Calculated properties

* Nb6SnBaRb6O21 in R3, #146: r2SCAN static dielectric constant κ 35.9